Computed values

TaWCr₂P₄ [Amm2], at p = 9 GPa
functional: DFT-LDA
N(E) within ~0.2 eV of EF: 0.432 states/eV per atom

orthorhombic Mo₂C
functional: PET-OMat-S (machine-learned potential)
volume per atom: 12.5 Å³ per atom

Hf₂ZrS₆ [P3̄m1]
functional: HSE06@PBE
calculated min. direct gap: 2.614 eV

Ge3C [P-4m2], +2.4% shear strain between [100] and [001]
functional: GFN1-xTB (tight binding)
N(E) within ~0.2 eV of EF: 0.063 states/eV per atom
strain energy per atom: 1.641 meV atom⁻¹
tangential stress: 1.212 GPa

2H delafossite CuAlO₂
functional: DFT (PBE)
calculated VBM–CBM gap: 1.77 eV

Na₃TaNb₂O₉ [Cmmm]
functional: DFT-LDA
remark: doubtful
harmonic average of the effective mass of holes over crystal directions: 1.567 m_0

Mn₂OSe [R3̄m]
functional: DFT (PBEsol)
volume per atom: 13.2 Å³ per atom

Sr₂AsH [P4/mmm], -1% biaxial strain parallel to (001)
functional: DFT-LDA
remark: doubtful
N(E) within ~0.2 eV of EF: 0.028 states/eV per atom

Ta₂O₅ [Pmmn], +1.5% axial strain along [010] at fixed cross-section
functional: HSE06@PBE
calculated VBM–CBM gap: 4.05 eV
measured: unstrained Ta2O5 (phase not stated): band gap 4.0 eV (approximate)

Sr₂HfRuO₆ [P4/mmm], -0.8% biaxial strain parallel to (100)
functional: DFT (PBE)
calculated VBM–CBM gap: 0.00 eV

ordered Na₀.₅Li₀.₅S [P6₃/mmc]
functional: PET-OMAD-S (machine-learned potential)
B0: 32 GPa

ordered MoSe₀.₅Te₁.₅ [Pm]
functional: r2SCAN+D3(BJ)
N(E) within ~0.4 eV of EF: 0.297 states/eV per atom